r²SCAN gives AuCdIn (F-43m) a magnetic moment of 0.00 μB per atom. r²SCAN predicts that ZnIn4P4S (R3m, no. 160) has a magnetic moment of 0.00 μB per atom. HSE gives Tb7RhBr12 (terbium rhodium bromide) (R-3, no. 148) (remark: 4f moments left out) a magnetic moment of 0.00 μB per atom. r²SCAN gives Zr3Sb (zirconium antimonide) (I-4, no. 82) a magnetic moment of 0.00 μB per atom. r2SCAN+U predicts that delafossite CuInO2 (R-3m) has a magnetic moment of 0.00 μB per atom. r²SCAN predicts that La8Ge5Te (I-4, no. 82) (remark: the magnetic order is undecided) has a magnetic moment of 0.11 μB per atom. GGA-PBEsol gives stannite Cu2ZnGeTe4 a magnetic moment of 0.00 μB per atom. r2SCANh gives Ca3Sn2O7 (calcium tin oxide) (Cmc21, no. 36) a magnetic moment of 0.00 μB per atom. r²SCAN gives Li3Nb12O31 (lithium niobium oxide) (Pm, no. 6) a magnetic moment of 0.00 μB per atom. r2SCAN+rVV10 gives SnSi3 (tin silicide) (P-4m2, no. 115) a magnetic moment of 0.00 μB per atom. r2SCAN+rVV10 predicts that BiSiTe3 (P-31m) has a magnetic moment of 0.00 μB per atom. r²SCAN gives Ca3IrSi3 (Cmcm) a magnetic moment of 0.00 μB per atom. r2SCAN+rVV10 gives La2InGe2 (lanthanum indium germanide) (P4/mbm, no. 127) a magnetic moment of 0.00 μB per atom. r2SCAN+U gives Mn3MoO6 (manganese molybdenum oxide) (R-3, no. 148) a magnetic moment of 0.50 μB per atom. vdW-DF-cx predicts that TbAl2Si2 (terbium aluminum silicide) (P-3m1, no. 164) (remark: 4f moments left out) has a magnetic moment of 0.00 μB per atom. r2SCAN+rVV10 gives lanthanum arsenate (I41/a, no. 88) a magnetic moment of 0.00 μB per atom.